{"compound": "*CH3CH(CH3)OH → *CH3CH(CH2)OH + *H over Mo(110)", "method": "rev-vdW-DF2", "breaking C-H bond distance at the TS [Å]": 1.54, "ν_imag of the transition state (magnitude, slab frozen) [1/cm]": 1042, "net charge on the adsorbate at the saddle point (Bader partitioning) [e]": -0.47, "ΔZPE‡ (forward) [eV]": -0.19}
{"compound": "decomposition step of surface-bound cyclic C(CHC)CHCCHCHCH to cyclic C(CHC)CCCHCHCH plus adsorbed H on Ru(0001)", "method": "rev-vdW-DF2", "breaking C-H bond distance at the TS [Å]": 1.44, "ν_imag of the transition state (magnitude, slab frozen) [1/cm]": 645, "net charge on the adsorbate at the saddle point (Bader partitioning) [e]": -0.99, "ΔZPE‡ (forward) [eV]": -0.09}
{"compound": "CHNH2_ad → CNH2_ad + H_ad on RhSi(011) (MnP-type, Si-terminated, axes b < a < c)", "method": "rev-vdW-DF2", "breaking C-H bond distance at the TS [Å]": 1.75, "ν_imag of the transition state (magnitude, slab frozen) [1/cm]": 617, "net charge on the adsorbate at the saddle point (Bader partitioning) [e]": -0.60, "ΔZPE‡ (forward) [eV]": -0.18}
{"compound": "*Rh(CH2CHCH2) → *Rh(CH2CHCH) + *H over Rh(111)", "method": "rev-vdW-DF2", "breaking C-H bond distance at the TS [Å]": 1.62, "ν_imag of the transition state (magnitude, slab frozen) [1/cm]": 771, "net charge on the adsorbate at the saddle point (Bader partitioning) [e]": -0.12, "ΔZPE‡ (forward) [eV]": -0.20}
{"compound": "splitting of surface-bound CH3C(CH2)CH3 into surface-bound CH3C(CH)CH3 and one hydrogen adatom on the (001) face of beta-Mo2N terminated by molybdenum and nitrogen", "method": "rev-vdW-DF2", "breaking C-H bond distance at the TS [Å]": 1.60, "ν_imag of the transition state (magnitude, slab frozen) [1/cm]": 787, "net charge on the adsorbate at the saddle point (Bader partitioning) [e]": -0.83, "ΔZPE‡ (forward) [eV]": -0.16}
{"compound": "CH3* → CH2* + H* on the Si-terminated CoSi2(111) surface", "method": "rev-vdW-DF2", "breaking C-H bond distance at the TS [Å]": 1.74, "ν_imag of the transition state (magnitude, slab frozen) [1/cm]": 643, "net charge on the adsorbate at the saddle point (Bader partitioning) [e]": -0.93, "ΔZPE‡ (forward) [eV]": -0.13}
{"compound": "reaction CH3NH* → CH2NH* + H* on Si-terminated ZrSi2(021) (axes c < a < b)", "method": "rev-vdW-DF2", "breaking C-H bond distance at the TS [Å]": 1.80, "ν_imag of the transition state (magnitude, slab frozen) [1/cm]": 491, "net charge on the adsorbate at the saddle point (Bader partitioning) [e]": -1.24, "ΔZPE‡ (forward) [eV]": -0.20}
{"compound": "CHCHCHC* + O* → CCHCHC* + OH* on Ir(111)", "method": "rev-vdW-DF2", "breaking C-H bond distance at the TS [Å]": 1.38, "H···O distance in the TS geometry (bond making) [Å]": 1.29, "ν_imag of the transition state (magnitude, slab frozen) [1/cm]": 1613, "net charge on the adsorbate at the saddle point (Bader partitioning) [e]": -1.23, "ΔZPE‡ (forward) [eV]": -0.16}